First-principles data

## α-cristobalite SiO2(101) surface with 4.9 single silanol groups per nm², band of the C-C stretch of CH bonded to two C and Ru (the lower in wavenumber of 2 such; one mode per cell) at the reacting site before the step O-Ru(C5H5)* + H2O + H2O → O-Ru(OH)* + CpH + H2O (earlier: RuCp2 binds at O-H and loses Cp as CpH), computational cell 1.6 nm² in area
PBEsol results
mean length of the stretching bonds: 1.440 Å

## amorphous InGaZnO4 with 6.9 OH/nm², band of the antisymmetric Zn-O stretch of O bonded to two Zn and Zr (one mode per cell) at the reacting site before the step O-ZrCl3* + H2O → O-ZrCl2(OH)* + HCl (earlier: ZrCl4 binds at O-H and loses Cl as HCl), computational cell 1.2 nm² in area
rev-vdW-DF2 results
remark: one small patch, and a learned potential made the glass; other bonds also changed, which the equation doesn't show
mean length of the stretching bonds: 1.991 Å

## Ru(0001) + 1/4 ML O (hcp hollows, 2×2), band of the antisymmetric Ti-N stretch of N bonded to two C and Ti (mixed with the rock of CH3 bonded to N; one mode per cell) at the reacting site after the step Ti(NMe2)4 → Ti(NMe2)3* + NMe2*, computational cell 1.0 nm² in area
rev-vdW-DF2 results
remark: the product may have lower forms
mean length of the stretching bonds: 1.944 Å

## β-Si3N4(0001) (NH2: 6.0 nm⁻², NH: 6.0 nm⁻²), band of the N-H stretch of hydrogen-bonded NH bonded to Mo and Si (one mode per cell) at the reacting site after the step N-H* + Mo(NtBu)2(NMe2)2 → N-Mo(NtBu)2(NMe2)* + HNMe2, computational cell 1.5 nm² in area
rev-vdW-DF2 results
remark: the product may have lower forms
mean length of the stretching bonds: 1.036 Å